First-principles data

HgIn2NbF6 (R-3) | r²SCAN+rVV10 | ΔE_f: -2.37 eV atom⁻¹
Ag2Cs3LiTe3 (Amm2, orthorhombic) | r²SCAN+rVV10 | total magnetic moment per atom: 0.00 μ_B/atom